DFT results

Within DFT (LDA), PbO2 (I41/amd) is found to have a mean density of states in a window of roughly ±0.2 eV centred on E$_{F}$ of 0.387 states/eV per atom.
cubic Al1 Cu2 Ni1 (F-43m) was studied in AM05, where its mean density of states in a window of roughly ±0.2 eV centred on E$_{F}$ equals 0.398 states/eV per atom and its average Fermi velocity equals 8.142 10⁵ m/s.
Within rVV10, trigonal Pd1 S1 Ta1 Te3 (P3m1) is found to have a mean density of states in a window of roughly ±0.2 eV centred on E$_{F}$ of 0.625 states/eV per atom, a G$_{Hill}$ of 17.74 GPa, an aggregate Young's modulus Y (VRH) of 46.38 GPa, a second-order elastic constant C$_{11}$ of 96.60 GPa, a second-order elastic constant C$_{12}$ of 28.69 GPa and a second-order elastic constant C$_{13}$ of 26.00 GPa.
trigonal ordered In$_{0.5}$Al$_{1.5}$NAs (P3m1) (+3.6% shear strain between [1-100] and [11-20]) was studied in DFT (PBEsol), where its mean density of states in a window of roughly ±0.2 eV centred on E$_{F}$ equals 0.092 states/eV per atom, its ΔE vs. the undeformed cell equals 2.550 meV/atom and its τ equals 1.200 GPa.
hexagonal Cu1 La1 Si1 (P6$_{3}$/mmc) was studied in PBEsol+U, where its mean density of states in a window of roughly ±0.2 eV centred on E$_{F}$ equals 0.555 states/eV per atom.
orthorhombic Ir1 W1 (Cmmm) (on the lattice of VIr) was studied in rev-vdW-DF2, where its mean density of states in a window of roughly ±0.2 eV centred on E$_{F}$ equals 0.723 states/eV per atom and its average Fermi velocity equals 4.089 10⁵ m/s.
inverse Heusler Mn2NiGa (F-43m) was studied in DFT (r2SCAN), where its mean density of states in a window of roughly ±0.2 eV centred on E$_{F}$ equals 0.901 states/eV per atom, its average Fermi velocity equals 2.384 10⁵ m/s, its spin polarisation near the Fermi level equals -67.61 % and its maximum local spin moment equals 4.081 μ_B.
Within DFT (PBEsol), GaB4As4Sb (Imm2) (on the lattice of GaB4P4Sb) is found to have a mean density of states in a window of roughly ±0.2 eV centred on E$_{F}$ of 0.039 states/eV per atom.
Within DFT (r2SCAN), cubic Cu1 Ni1 Rh1 Sn1 (F-43m) (remark: doubtful: a missing or small moment may come from starting with too little spin, or none) is found to have a mean density of states in a window of roughly ±0.2 eV centred on E$_{F}$ of 0.586 states/eV per atom and an average Fermi velocity of 4.639 10⁵ m/s.
Within BEEF-vdW, rhombohedral Al5 Bi2 P3 (R3m) (on the lattice of Al5P3Sb2) is found to have a mean density of states in a window of roughly ±0.2 eV centred on E$_{F}$ of 0.094 states/eV per atom.
trigonal Pd1 Rh2 (P-3m1) was studied in DFT (r2SCAN), where its mean density of states in a window of roughly ±0.2 eV centred on E$_{F}$ equals 1.615 states/eV per atom, its average Fermi velocity equals 3.577 10⁵ m/s, its direction-averaged Drude plasma frequency equals 7.569 eV, its in-plane Drude plasma frequency equals 7.922 eV, its c-axis Drude plasma frequency equals 6.808 eV and its product of resistivity and electron mean free path, averaged over directions equals 4.426 10⁻¹⁶ Ω m².
tetragonal V2 Zn1 Zr3 (P4/mmm) was studied in r2SCAN+D3(BJ)-ATM (remark: not the ground state; doubtful), where its mean density of states in a window of roughly ±0.2 eV centred on E$_{F}$ equals 1.476 states/eV per atom.
Cd5SSe4 (I4/mmm) was studied in DFT (PBEsol), where its mean density of states in a window of roughly ±0.2 eV centred on E$_{F}$ equals 0.276 states/eV per atom.
Within PBEsol+SOC, cubic Mn4 Nb1 Ti1 (F-43m) is found to have a mean density of states in a window of roughly ±0.2 eV centred on E$_{F}$ of 1.343 states/eV per atom, a maximum local spin moment of 0.820 μ_B and a maximum absolute local orbital moment of 0.003 μ_B.
Within DFT (r2SCAN), hexagonal Au1 Ga1 Zr1 (P6$_{3}$mc) is found to have a mean density of states in a window of roughly ±0.2 eV centred on E$_{F}$ of 0.284 states/eV per atom, a direction-averaged Drude plasma frequency of 2.303 eV, an in-plane Drude plasma frequency of 2.485 eV, a c-axis Drude plasma frequency of 1.886 eV, a product of resistivity and electron mean free path, averaged over directions of 37.28 10⁻¹⁶ Ω m² and an in-plane ρλ product of 37.81 10⁻¹⁶ Ω m².
HfRu2Si2 (I4/mmm) was studied in DFT (r2SCAN), where its mean density of states in a window of roughly ±0.2 eV centred on E$_{F}$ equals 0.301 states/eV per atom.